Computed values

Formula & Symmetry & System & Theory & ¹¹B quadrupolar coupling constant C$_Q$ [MHz] & Local spin population from Voronoi analysis [electrons] \\
\hline
BN & F$\bar{4}$3m & pair made of a carbon dopant on a boron site and a sulfur dopant on a nitrogen site, charge +1, spin 1/2, about C3v symmetry, nucleus: B with 4 N at 1.55 to 1.61 Å, 2.6 Å from the atom with the most spin, mean of 6 alike & r2SCAN on HSE06 geometries & 0.62 & 0.010 \\